With DFT-r2SCAN, we obtain for an O atom (bonded to 1 In and 3 Zn; to 4 Zn without the defect; 2.57 Å from the defect) at an O vacancy (charge +2; the missing O was bonded to 1 In and 3 Zn; nearest metals Zn at 1.7 Å, In at 2.0 Å, Zn at 2.6 Å, Zn at 3.1 Å and Zn at 3.2 Å) in amorphous indium zinc oxide with an atomic In:Zn ratio of 1:3 (remark: not checked against measurements; a learned potential made the glass; without the cell's charged background, about 0.2 eV higher per unit of positive charge; with the core hole its sign may differ) an initial-state O 1s binding-energy shift (relative to its element's mean in the defect-free film) of 0.08 eV and an initial-state O 1s binding-energy shift (relative to the same atom without the defect) of 0.01 eV.

With r2SCAN+rVV10, we obtain for scandium-doped wurtzite AlN (33.3% of cation sites) ((0001) film, in-plane biaxial strain -1%, a single quasi-random Al32Sc16N48 configuration) a mean Bader charge of Al of 2.49 e, a mean Bader charge of Sc of 1.88 e and a mean Bader charge of N of -2.29 e.

With optB88-vdW//r2SCAN+rVV10, we obtain for the reaction SiH4 → SiH3* + H* on Cu (111), bare (0.88 nm² surface unit cell) (remark: not checked against measurements) a reaction energy (from the separated reactants to the adsorbed products) of -0.57 eV.

With RPBE//rev-vdW-DF2, we obtain for CH3C(CH3)NC* → CH3C(CH2)NC* + H* on Ni/Si-terminated NiSi(111) an activation barrier from the adsorbed reactant of 1.61 eV.

With harmonic transition-state theory on r2SCAN+rVV10//rev-vdW-DF2, we obtain for the reaction C2* → 2 C* on Si-terminated C49-TiSi2(021) (axes a < c < b) (remark: the same calculation in rev-vdW-DF2 missed its lab check on barriers) a log10 of the forward rate constant in s⁻¹ (200 °C) of 3.3, a log10 of the forward rate constant in s⁻¹ (300 °C) of 5.1, a log10 of the forward rate constant in s⁻¹ (400 °C) of 6.4 and a log10 of the backward rate constant in s⁻¹ (300 °C, per site at unit coverages) of -3.9.

Calculations on AlH(CH3)2 + SiH4 → AlH(SiH3)(CH3) + CH4 (silylation, gas phase) with PW6B95-D3(BJ)//ωB97X-D3(BJ) (remark: not checked against measurements) yield a reaction enthalpy at 298 K of -6.3 kJ/mol.

With ωB97X-D3(BJ), we obtain for gaseous Zr(NEtMe)⁺ (triplet, rearranged, cation of: (ethylmethylamido)zirconium) a zero-point energy of 3.008 eV.

With DFT-HSE06, we obtain for Se_W in freestanding 1L WSe2 (2H phase, biaxial strain ε = −2%) (remark: not checked against measurements) a formation energy when neutral (from solid Se and bcc W) of 6.09 eV, a formation energy when neutral (W-rich) of 7.04 eV and a formation energy when neutral (Se-rich) of 4.18 eV.